Computed values

hafnium manganese cobalt silicide (HfMn2Co4Si) (P4/mmm) | r2SCAN meta-GGA | magnetic moment: 1.26 μB per atom
Cd5Te4S (R3m) | r2SCAN+rVV10 | magnetic moment: 0.00 μB per atom
hafnium molybdenum sulfide (Hf3Mo4S14) (P312) | r2SCAN+rVV10 | magnetic moment: 0.00 μB per atom
zinc tungsten nitride (ZnWN2) (R3m) | HSE06 hybrid DFT | magnetic moment: 0.00 μB per atom
intermetallic Zr2TiCu3 (P6_3/mmc) | r2SCAN meta-GGA | magnetic moment: 0.00 μB per atom
MnRuAl3 (P4mm) | r2SCAN meta-GGA | magnetic moment: 0.25 μB per atom
hafnium zirconium nitride (HfZr5N6) (C2/m) | r2SCAN meta-GGA | magnetic moment: 0.00 μB per atom
SnGeO3 (R-3) | r2SCAN meta-GGA | magnetic moment: 0.00 μB per atom